Computed values

When a Si vacancy with 3 N in place of 3 C beside it near the interface of SiO2 on the polar faces of 4H-SiC (depth 3.2 Å in the 4H-SiC, SiO₂ on Si-face (0001), interface 1) is calculated with hybrid DFT (HSE06) (remark: one site in one model), the net spin magnetic moment in charge state 0 is 1 μ_B and the Hirshfeld spin moment of the C atom carrying the most spin, charge state 0 is 0.64 μ_B.
When an N vacancy with 2 H atoms added near the interface between Al₂O₃ and GaN(0001) (depth 1.5 Å in the GaN, Ga-polar (0001) face against Al₂O₃, interface 1) is calculated with hybrid DFT (HSE06) (remark: one site in one model), the net spin magnetic moment in charge state -2 is 1 μ_B and the Hirshfeld spin moment of the Ga atom carrying the most spin, charge state -2 is 0.15 μ_B.